Computed values

GGA-PBEsol gives Cl at an interstitial site in sphalerite (zinc sulfide) (most stable configuration on the diffusion path) (remark: not checked against measurements) an elastic dipole P at charge -1, Fermi level at the valence band maximum, with Pij = P δij (positive for expansion of the host) of 12.7 eV. DD-r²SCAN gives Zn on Ga's site in zinc-blende GaAs (F-43m) (in its lowest form at each charge) an elastic dipole P at charge -1, Fermi level at the valence band maximum, with Pij = P δij (positive for expansion of the host) of -0.4 eV. r²SCAN predicts that Se substituting for P in zincblende gallium phosphide (F-43m) (charge-state-specific ground-state geometry) (remark: not checked against measurements) has an elastic dipole P at charge +1, Fermi level at the valence band maximum, with Pij = P δij (positive for expansion of the host) of 4.3 eV.